Computed values

Rb2PtC4 (space group P-3m1) by r2SCAN+rVV10 → density 3.67 g/cm³, energy above competing phases 252 meV/atom, cohesive energy 5.37 eV/atom
hexagonal CoBeBaO4 (space group P6_3) by r2SCAN+U → density 4.59 g/cm³, energy above competing phases 113 meV/atom